Boltzmann equation in PET-MAD (on a structure that the potential relaxed and DFT didn't) predicts that Re₂LiNaN₄ (space group P3̄m1) (temperature: 300) has a free path beyond which half of the heat is carried at 300 K by the Boltzmann equation in a learned potential of 60.8 nm. Boltzmann equation in PET-OMat (on a structure that the potential relaxed and DFT didn't) predicts that V₂ZrCdO₈ (space group I4̄) (temperature: 300) has a free path beyond which half of the heat is carried at 300 K by the Boltzmann equation in a learned potential of 7.4 nm. Boltzmann equation in PET-MAD, on a structure that the potential relaxed and DFT didn't predicts that InBi₂S₄Cl (space group C2/m) (temperature: 300) has a free path beyond which half of the heat is carried at 300 K by the Boltzmann equation in a learned potential of 4.9 nm. Boltzmann equation in PET-MAD (on a structure that the potential relaxed and DFT didn't) predicts that LiN (space group R-3m) (temperature: 300) has a free path beyond which half of the heat is carried at 300 K by the Boltzmann equation in a learned potential of 5.3 nm. Boltzmann equation in PET-MAD (on a structure that the potential relaxed and DFT didn't) gives AuLuO₂ (space group P6₃/mmc) (temperature: 300) a free path beyond which half of the heat is carried at 300 K by the Boltzmann equation in a learned potential of 84.2 nm. Boltzmann equation in PET-MAD (on a structure that the potential relaxed and DFT didn't) gives TiO2-II (space group Pbcn) (temperature: 300) a free path beyond which half of the heat is carried at 300 K by the Boltzmann equation in a learned potential of 12.8 nm. Boltzmann equation in PET-OMAD (on a structure that the potential relaxed and DFT didn't) gives CaCl2-type PtO₂ (temperature: 300) a free path beyond which half of the heat is carried at 300 K by the Boltzmann equation in a learned potential of 106.0 nm. Boltzmann equation in PET-MAD (on a structure that the potential relaxed and DFT didn't) gives NaS (space group P2₁/c) (temperature: 300) a free path beyond which half of the heat is carried at 300 K by the Boltzmann equation in a learned potential of 10.7 nm. Boltzmann equation in PET-MAD (on a structure that the potential relaxed and DFT didn't) gives LaZnSbO (space group P4/nmm) (temperature: 300) a free path beyond which half of the heat is carried at 300 K by the Boltzmann equation in a learned potential of 11.7 nm. Boltzmann equation in PET-OMat (on a structure that the potential relaxed and DFT didn't) gives VCu₂LiS₄ (space group I4̄) (temperature: 300) a free path beyond which half of the heat is carried at 300 K by the Boltzmann equation in a learned potential of 27.7 nm. Boltzmann equation in PET-OMAD (on a structure that the potential relaxed and DFT didn't) gives BaZrTeO6 (space group P312) (temperature: 300) a free path beyond which half of the heat is carried at 300 K by the Boltzmann equation in a learned potential of 15.0 nm. Boltzmann equation in PET-MAD (on a structure that the potential relaxed and DFT didn't) gives AlLiSi₄ (space group I4₁/a) (temperature: 300) a free path beyond which half of the heat is carried at 300 K by the Boltzmann equation in a learned potential of 100.5 nm. Boltzmann equation in PET-MAD (on a structure that the potential relaxed and DFT didn't) predicts that SrZrAs2O8 (space group I-4) (temperature: 300) has a free path beyond which half of the heat is carried at 300 K by the Boltzmann equation in a learned potential of 17.9 nm. Boltzmann equation in PET-MAD (on a structure that the potential relaxed and DFT didn't) predicts that RaGeTeO₆ (space group P312) (temperature: 300) has a free path beyond which half of the heat is carried at 300 K by the Boltzmann equation in a learned potential of 24.6 nm. Boltzmann equation in PET-MAD (on a structure that the potential relaxed and DFT didn't) gives chalcopyrite CdSiAs₂ (space group I4̄2d) (temperature: 300, grain: 50) a free path beyond which half of the heat is carried at 300 K by the Boltzmann equation in a learned potential of 237.5 nm and a mean lattice thermal conductivity in grains of 50 nm at 300 K by the Boltzmann equation in a learned potential of 2.6 W/(m K). Boltzmann equation in PET-MAD (on a structure that the potential relaxed and DFT didn't) gives Ta₂SrS₄ (space group Pmm2) (temperature: 300) a free path beyond which half of the heat is carried at 300 K by the Boltzmann equation in a learned potential of 71.5 nm. Boltzmann equation in PET-MAD, on a structure that the potential relaxed and DFT didn't predicts that ZnMg₂F₆ (space group P321) (temperature: 300) has a free path beyond which half of the heat is carried at 300 K by the Boltzmann equation in a learned potential of 32.2 nm. Boltzmann equation in PET-OMat (on a structure that the potential relaxed and DFT didn't) predicts that Th₂CeO₄Se₂ (space group I4mm) (temperature: 300) has a free path beyond which half of the heat is carried at 300 K by the Boltzmann equation in a learned potential of 20.8 nm. Boltzmann equation in PET-MAD (on a structure that the potential relaxed and DFT didn't) predicts that NiZnF₆ (space group P312) (temperature: 300) has a free path beyond which half of the heat is carried at 300 K by the Boltzmann equation in a learned potential of 18.8 nm. Boltzmann equation in PET-OMAD (on a structure that the potential relaxed and DFT didn't) predicts that TaGaZn₂N₄ (space group I4̄2m) (temperature: 300, grain: 20) has a free path beyond which half of the heat is carried at 300 K by the Boltzmann equation in a learned potential of 188.4 nm and a mean lattice thermal conductivity in grains of 20 nm at 300 K by the Boltzmann equation in a learned potential of 7.5 W/(m K). Boltzmann equation in PET-MAD (on a structure that the potential relaxed and DFT didn't) gives FeTeS (space group P2₁3) (temperature: 300, grain: 50) a free path beyond which half of the heat is carried at 300 K by the Boltzmann equation in a learned potential of 54.9 nm and a mean lattice thermal conductivity in grains of 50 nm at 300 K by the Boltzmann equation in a learned potential of 4.7 W/(m K). Boltzmann equation in PET-MAD (on a structure that the potential relaxed and DFT didn't) predicts that TiSrB₂O₆ (space group R3̄) (temperature: 300) has a free path beyond which half of the heat is carried at 300 K by the Boltzmann equation in a learned potential of 16.0 nm. Boltzmann equation in PET-MAD (on a structure that the potential relaxed and DFT didn't) gives 2H-LiTaSe2 (space group P63/mmc) (temperature: 300) a free path beyond which half of the heat is carried at 300 K by the Boltzmann equation in a learned potential of 14.9 nm. Boltzmann equation in PET-MAD (on a structure that the potential relaxed and DFT didn't) predicts that PtMgO₃ (space group R3̄) (temperature: 300, grain: 20) has a free path beyond which half of the heat is carried at 300 K by the Boltzmann equation in a learned potential of 62.6 nm and a mean lattice thermal conductivity in grains of 20 nm at 300 K by the Boltzmann equation in a learned potential of 5.4 W/(m K).